Computed values

Crystal & Case & Method & Remark & Harmonic wavenumber (intensity-weighted mean) [cm-1] \\
\hline
(101) surface of α-cristobalite SiO2 with 4.9 Q³ silanols/nm² & band of the O-H stretch of weakly hydrogen-bonded OH bonded to Si (the higher in wavenumber of 2 such; 2 modes per cell) at the reacting site before the step O-H* + Hf(MeCp)2Me(OMe) → O-Hf(MeCp)2(OMe)* + CH4, supercell cross-section 1.6 nm² & rev-vdW-DF2 & such values missed their lab check in r2SCAN+rVV10 & 3622 \\